Computed values

SiO<sub>2</sub>(101) (α-cristobalite, 4.9 single silanols/nm²), band of the Hf-O stretch of O bonded to Hf and In (mixed with the motion of the slab's own bonds; one mode per cell) at the reacting site after the step Hf-O-H* + InMe3 → Hf-O-InMe2* + CH4 (earlier: HfCl4 binds at O-H and loses Cl as HCl, then H2O replaces the grafted group's Cl with OH, releasing HCl (three times)), in-plane cell area of 1.6 nm² / PBEsol (remark: such values missed their lab check in r2SCAN+rVV10; noisy force constants; the product may have lower forms; less sure, as it couples to atoms that were held) / band position (harmonic approximation) 659 cm-1